DFT results

RbCr5Te8 [C2/m] | r2SCAN+rVV10 | C11 62.3 GPa | C12 23.5 GPa | C13 28.2 GPa | C22 82.6 GPa | C23 28.4 GPa | C33 60.5 GPa
La2RuZn2 [C2/m] | DFT-r2SCAN (remark: elastically unstable) | C46 -14.6 GPa
Y3Ge2Si2 [C2/m] | DFT-r2SCAN | C44 72.4 GPa | C55 34.7 GPa | C66 51.8 GPa | C15 20.3 GPa | C25 -0.4 GPa | C35 21.3 GPa
Zr3Ni8Au [P3m1] | DFT-r2SCAN | C11 314 GPa | C12 135 GPa | C13 121 GPa | C33 305 GPa | C44 60.9 GPa | C14 -6.3 GPa
DyPd2Ga [Pnma] | DFT-r2SCAN | C44 34.9 GPa | C55 42.7 GPa | C66 42.1 GPa
RhPtCuAl [F-43m] | DFT-r2SCAN | C11 277 GPa | C12 187 GPa | C44 118 GPa
inverse spinel cupric ferrite [Imma] | r2SCAN+U | C44 70.7 GPa | C55 70.3 GPa | C66 48.0 GPa
C22H34CoN2O20Zn [P-1] | r2SCAN+U+rVV10 | C24 3.0 GPa | C25 2.8 GPa | C26 3.9 GPa | C34 -12.4 GPa | C35 14.0 GPa | C36 -2.8 GPa
Se2S [P1] | r2SCAN+rVV10 | C11 49.6 GPa | C12 7.0 GPa | C13 8.8 GPa | C22 46.7 GPa | C23 3.5 GPa | C33 18.1 GPa
Ir2TiSn [I4/mmm] | DFT-r2SCAN | C11 332 GPa | C12 203 GPa | C13 164 GPa | C33 409 GPa | C44 88.4 GPa | C66 176 GPa
Ca2PdCuSb2 [P-6m2] | DFT-r2SCAN | C11 133 GPa | C12 72.4 GPa | C13 26.7 GPa | C33 68.0 GPa | C44 25.1 GPa
MoSCl [F-43m] | DFT-r2SCAN | C11 105 GPa | C12 44.7 GPa | C44 47.9 GPa
Dy2Pd2Cd [P4/mbm] | DFT-r2SCAN | C11 125 GPa | C12 74.8 GPa | C13 74.1 GPa | C33 118 GPa | C44 37.1 GPa | C66 39.5 GPa
NbWSeS3 [Pm] | r2SCAN+rVV10 | C11 208 GPa | C12 55.5 GPa | C13 9.2 GPa | C22 212 GPa | C23 8.4 GPa | C33 51.7 GPa
Sc7Cu2Te2 [Imm2] | DFT-r2SCAN | C11 111 GPa | C12 56.7 GPa | C13 51.1 GPa | C22 128 GPa | C23 49.0 GPa | C33 113 GPa
Y2Pt2Si3 [Cmcm] | DFT-r2SCAN | C11 216 GPa | C12 79.7 GPa | C13 91.5 GPa | C22 268 GPa | C23 83.6 GPa | C33 287 GPa